θ-Al2O3 in C2/m, Ga on Al's site next to N on O's site by HSE → binding energy (positive if they attract) (Ga_Al(0) + N_O(+3) → Ga_Al–N_O(+3)) -0.63 eV, binding energy (positive if they attract) (Ga_Al(0) + N_O(+1) → Ga_Al–N_O(+1)) 0.29 eV, binding energy (positive if they attract) (Ga_Al(0) + N_O(0) → Ga_Al–N_O(0)) 0.26 eV, binding energy (positive if they attract) (Ga_Al(0) + N_O(-1) → Ga_Al–N_O(-1)) 0.31 eV
monoclinic HfO2 in P21/c, no. 14, complex of lutetium incorporated on the hafnium sublattice and nitrogen incorporated on the oxygen sublattice by HSE (remark: the host may rearrange around Lu_Hf–N_O(+3)) → binding energy (positive if they attract) (Lu_Hf(-1) + N_O(+4) → Lu_Hf–N_O(+3)) 1.16 eV
4H-SiC in P63mc, Be on Si's site next to interstitial O by HSE (remark: Be_Si–O_i can rearrange into a lower defect) → binding energy (positive if they attract) (Fermi level at the valence band's top) 2.23 eV, binding energy (positive if they attract) (Fermi level at mid-gap) 1.13 eV, binding energy (positive if they attract) (Fermi level at the conduction band's bottom) -0.43 eV, binding energy (positive if they attract) (between neutral defects) 2.60 eV
ordered Hf0.5Zr0.5O2 in Pc, no. 7, complex of fluorine incorporated on the oxygen sublattice and magnesium incorporated on the hafnium sublattice, ordered mixed crystal by HSE → binding energy (positive if they attract) (Fermi level at mid-gap) 0.85 eV, binding energy (positive if they attract) (Fermi level at the conduction band's bottom) 0.26 eV
beta-Ga2O3 in C2/m, Hf on Ga's site next to S on O's site by HSE → binding energy (positive if they attract) (Fermi level at mid-gap) -0.56 eV, binding energy (positive if they attract) (Fermi level at the conduction band's bottom) -0.56 eV, binding energy (positive if they attract) (between neutral defects) -0.56 eV
monoclinic ZrO2 in P21/c, no. 14, complex of hafnium incorporated on the zirconium sublattice and lanthanum incorporated on the zirconium sublattice by HSE (remark: the host may rearrange around La_Zr(+2)) → binding energy (positive if they attract) (Fermi level at the host's own trapped hole's level) 0.02 eV
α-GaN, complex of iron incorporated on the gallium sublattice and phosphorus incorporated on the nitrogen sublattice by HSE → binding energy (positive if they attract) (Fermi level at the valence band's top) 0.89 eV, binding energy (positive if they attract) (Fermi level at mid-gap) 0.13 eV, binding energy (positive if they attract) (Fermi level at the conduction band's bottom) 0.27 eV, binding energy (positive if they attract) (between neutral defects) 0.13 eV